Computed values

Compound; Symmetry; Functional; Result
EuNi5In intermetallic; R-3m; r2SCAN; "per-atom electron population of the occupied In(5s) states 1.2; DOS-weighted average of E − E_F over occupied In 5s states -6.33 eV; per-atom electron population of the occupied In(5p) states 2.2; DOS-weighted average of E − E_F over occupied In 5p states -3.21 eV"
Sc12Co5Sn intermetallic; Immm; r2SCAN; "per-atom electron population of the occupied Sn(5p) states 3.6; DOS-weighted average of E − E_F over occupied Sn 5p states -2.40 eV"
ScHf2Ti3 intermetallic; P-62m; r2SCAN; "per-atom electron population of the occupied Sc(3d) states 1.9; DOS-weighted average of E − E_F over occupied Sc 3d states -1.40 eV; per-atom electron population of the occupied Hf(5d) states 3.2; DOS-weighted average of E − E_F over occupied Hf 5d states -1.55 eV; per-atom electron population of the occupied Ti(3d) states 2.9; DOS-weighted average of E − E_F over occupied Ti 3d states -1.18 eV"
Ti3Co intermetallic; I-42m; r2SCAN; "per-atom electron population of the occupied Ti(3d) states 2.9; DOS-weighted average of E − E_F over occupied Ti 3d states -1.47 eV; per-atom electron population of the occupied Co(3d) states 7.9; DOS-weighted average of E − E_F over occupied Co 3d states -2.21 eV"
CuHgSI; Pna21; r2SCAN+rVV10; "per-atom electron population of the occupied I(5p) states 5.6; VBM-referenced center of mass of the occupied I 5p partial DOS -2.84 eV"
Ba3Y2Cu2PtO10; C2/m; r2SCAN; "per-atom electron population of the occupied Ba(5p) states 5.9; VBM-referenced center of mass of the occupied Ba 5p partial DOS -11.46 eV; per-atom electron population of the occupied Y(4d) states 1.3; VBM-referenced center of mass of the occupied Y 4d partial DOS -3.00 eV; per-atom electron population of the occupied Cu(3d) states 9.3; VBM-referenced center of mass of the occupied Cu 3d partial DOS -2.50 eV"
IrSbTe; P213; r2SCAN; "per-atom electron population of the occupied Ir(5d) states 8.1; VBM-referenced center of mass of the occupied Ir 5d partial DOS -2.52 eV; per-atom electron population of the occupied Sb(5s) states 1.7; VBM-referenced center of mass of the occupied Sb 5s partial DOS -9.14 eV; per-atom electron population of the occupied Sb(5p) states 3.2; VBM-referenced center of mass of the occupied Sb 5p partial DOS -3.18 eV"
SrCu2O3; Cmmm; r2SCAN; "per-atom electron population of the occupied Cu(3d) states 9.2; VBM-referenced center of mass of the occupied Cu 3d partial DOS -2.67 eV; per-atom electron population of the occupied O(2p) states 5.2; VBM-referenced center of mass of the occupied O 2p partial DOS -3.33 eV"
HP15; P-1; r2SCAN+rVV10; "per-atom electron population of the occupied P(3p) states 3.3; VBM-referenced center of mass of the occupied P 3p partial DOS -3.83 eV; per-atom electron population of the occupied H(1s) states 0.9; VBM-referenced center of mass of the occupied H 1s partial DOS -6.05 eV"
cesium rubidium gold phosphide (CsRbAu4P2); I-4m2; r2SCAN+rVV10; "per-atom electron population of the occupied P(3p) states 4.2; VBM-referenced center of mass of the occupied P 3p partial DOS -3.08 eV"
Sc5PdAu4 intermetallic; P4/mmm; r2SCAN; "per-atom electron population of the occupied Sc(3d) states 1.8; DOS-weighted average of E − E_F over occupied Sc 3d states -2.43 eV; per-atom electron population of the occupied Pd(4d) states 9.3; DOS-weighted average of E − E_F over occupied Pd 4d states -3.56 eV; per-atom electron population of the occupied Au(5d) states 9.6; DOS-weighted average of E − E_F over occupied Au 5d states -5.23 eV"
lithium rhenium chloride (Li2ReCl6); R-3; r2SCAN+rVV10; "per-atom electron population of the occupied Re(5d) states 4.9; VBM-referenced center of mass of the occupied Re 5d partial DOS -3.04 eV; per-atom electron population of the occupied Cl(3p) states 5.4; VBM-referenced center of mass of the occupied Cl 3p partial DOS -2.89 eV"
lanthanum yttrium scandium selenide (La4YSc3Se8); R-3m; r2SCAN; "per-atom electron population of the occupied Se(4p) states 4.6; DOS-weighted average of E − E_F over occupied Se 4p states -4.79 eV"
AtO8S2Tl; C2/m; r2SCAN; "per-atom electron population of the occupied Tl(6s) states 2.0; VBM-referenced center of mass of the occupied Tl 6s partial DOS -1.80 eV; per-atom electron population of the occupied Tl(6p) states 0.4; VBM-referenced center of mass of the occupied Tl 6p partial DOS -3.76 eV; per-atom electron population of the occupied S(3p) states 1.2; VBM-referenced center of mass of the occupied S 3p partial DOS -6.28 eV"
lithium cerium oxide (Li4CeO4); Cmcm; r2SCAN; "per-atom electron population of the occupied Ce(5d) states 1.6; VBM-referenced center of mass of the occupied Ce 5d partial DOS -2.24 eV; per-atom electron population of the occupied Ce(4f) states 0.9; VBM-referenced center of mass of the occupied Ce 4f partial DOS -1.23 eV; per-atom electron population of the occupied O(2p) states 5.0; VBM-referenced center of mass of the occupied O 2p partial DOS -1.49 eV"
C11H16Cl3N5Pd; P-1; r2SCAN+rVV10; "per-atom electron population of the occupied H(1s) states 0.6; VBM-referenced center of mass of the occupied H 1s partial DOS -6.11 eV; per-atom electron population of the occupied Cl(3p) states 5.4; VBM-referenced center of mass of the occupied Cl 3p partial DOS -2.55 eV"
Ca2Pd3Ga4Sn intermetallic; P-4m2; r2SCAN; "per-atom electron population of the occupied Pd(4d) states 9.3; DOS-weighted average of E − E_F over occupied Pd 4d states -3.43 eV; per-atom electron population of the occupied Ga(4s) states 1.3; DOS-weighted average of E − E_F over occupied Ga 4s states -6.47 eV; per-atom electron population of the occupied Ga(4p) states 2.4; DOS-weighted average of E − E_F over occupied Ga 4p states -2.94 eV"
FeSb2; Pnnm; r2SCAN; "per-atom electron population of the occupied Fe(3d) states 6.9; DOS-weighted average of E − E_F over occupied Fe 3d states -2.07 eV; per-atom electron population of the occupied Sb(5s) states 1.7; DOS-weighted average of E − E_F over occupied Sb 5s states -9.37 eV; per-atom electron population of the occupied Sb(5p) states 3.4; DOS-weighted average of E − E_F over occupied Sb 5p states -3.15 eV"
thallium cadmium hafnium fluoride (TlCdHfF7); Cmcm; r2SCAN; "per-atom electron population of the occupied Hf(5d) states 1.4; VBM-referenced center of mass of the occupied Hf 5d partial DOS -3.42 eV; per-atom electron population of the occupied F(2p) states 5.6; VBM-referenced center of mass of the occupied F 2p partial DOS -2.38 eV"
juangodoyite C2CuNa2O6; -; r2SCAN+U; "per-atom electron population of the occupied Cu(3d) states 9.2; VBM-referenced center of mass of the occupied Cu 3d partial DOS -3.63 eV; per-atom electron population of the occupied C(2p) states 1.4; VBM-referenced center of mass of the occupied C 2p partial DOS -6.44 eV; per-atom electron population of the occupied O(2p) states 4.8; VBM-referenced center of mass of the occupied O 2p partial DOS -3.61 eV"
O12Te3Tl2V; R-3m; r2SCAN; "per-atom electron population of the occupied Te(5s) states 0.7; VBM-referenced center of mass of the occupied Te 5s partial DOS -11.41 eV; per-atom electron population of the occupied Te(5p) states 1.2; VBM-referenced center of mass of the occupied Te 5p partial DOS -7.33 eV; per-atom electron population of the occupied O(2p) states 4.9; VBM-referenced center of mass of the occupied O 2p partial DOS -4.04 eV"
titanium nickel indium nitride (Ti4NiInN2); P-6m2; r2SCAN; "per-atom electron population of the occupied In(5p) states 2.3; DOS-weighted average of E − E_F over occupied In 5p states -3.33 eV; per-atom electron population of the occupied N(2p) states 4.1; DOS-weighted average of E − E_F over occupied N 2p states -5.49 eV"
Zr6Ru7Ga16 intermetallic; Fm-3m; r2SCAN; "per-atom electron population of the occupied Ga(4p) states 2.1; DOS-weighted average of E − E_F over occupied Ga 4p states -3.71 eV"
YPd4CuIn2 intermetallic; R-3m; r2SCAN; "per-atom electron population of the occupied Y(4d) states 2.0; DOS-weighted average of E − E_F over occupied Y 4d states -2.88 eV; per-atom electron population of the occupied Pd(4d) states 9.4; DOS-weighted average of E − E_F over occupied Pd 4d states -3.18 eV; per-atom electron population of the occupied Cu(3d) states 9.8; DOS-weighted average of E − E_F over occupied Cu 3d states -2.35 eV"
C5H5NCl2; P21/m; r2SCAN+rVV10; "per-atom electron population of the occupied Cl(3p) states 5.4; VBM-referenced center of mass of the occupied Cl 3p partial DOS -1.52 eV"
cesium scandium indium telluride (Cs2ScInTe4); Fddd; r2SCAN+rVV10; "per-atom electron population of the occupied Cs(5p) states 6.0; VBM-referenced center of mass of the occupied Cs 5p partial DOS -8.42 eV; per-atom electron population of the occupied Sc(3d) states 1.7; VBM-referenced center of mass of the occupied Sc 3d partial DOS -1.39 eV; per-atom electron population of the occupied In(5s) states 1.1; VBM-referenced center of mass of the occupied In 5s partial DOS -5.94 eV"
Cs2SSiTe2; C2/m; r2SCAN+rVV10; "per-atom electron population of the occupied Cs(5p) states 6.0; VBM-referenced center of mass of the occupied Cs 5p partial DOS -8.23 eV; per-atom electron population of the occupied Si(3p) states 2.3; per-atom electron population of the occupied Te(5s) states 1.8; VBM-referenced center of mass of the occupied Te 5s partial DOS -9.83 eV; per-atom electron population of the occupied Te(5p) states 4.8"
magnesium vanadium rhodium antimonide (MgV2Rh3Sb3); Cc; r2SCAN; "per-atom electron population of the occupied Sb(5p) states 3.7; VBM-referenced center of mass of the occupied Sb 5p partial DOS -3.49 eV"
dehydroxylated pyrophyllite (Al2Si4O11); P-1; r2SCAN+rVV10; "per-atom electron population of the occupied Al(3p) states 0.7; VBM-referenced center of mass of the occupied Al 3p partial DOS -4.16 eV; per-atom electron population of the occupied Si(3p) states 0.9; VBM-referenced center of mass of the occupied Si 3p partial DOS -5.83 eV; per-atom electron population of the occupied O(2p) states 5.2; VBM-referenced center of mass of the occupied O 2p partial DOS -3.85 eV"
Cs3RbNa2Bi2 intermetallic; P3m1; r2SCAN+rVV10; "per-atom electron population of the occupied Cs(5p) states 6.0; VBM-referenced center of mass of the occupied Cs 5p partial DOS -9.66 eV; per-atom electron population of the occupied Rb(4p) states 6.0; VBM-referenced center of mass of the occupied Rb 4p partial DOS -12.33 eV; per-atom electron population of the occupied Bi(6s) states 1.8; VBM-referenced center of mass of the occupied Bi 6s partial DOS -8.96 eV"
HfF4; C2/c; r2SCAN; "per-atom electron population of the occupied Hf(5d) states 1.4; VBM-referenced center of mass of the occupied Hf 5d partial DOS -3.46 eV; per-atom electron population of the occupied F(2p) states 5.6; VBM-referenced center of mass of the occupied F 2p partial DOS -1.99 eV"
NiPd3Sn6 intermetallic; P21/c; r2SCAN; "per-atom electron population of the occupied Ni(3d) states 8.9; DOS-weighted average of E − E_F over occupied Ni 3d states -2.15 eV; per-atom electron population of the occupied Pd(4d) states 9.3; DOS-weighted average of E − E_F over occupied Pd 4d states -3.53 eV; per-atom electron population of the occupied Sn(5s) states 1.5; DOS-weighted average of E − E_F over occupied Sn 5s states -7.24 eV"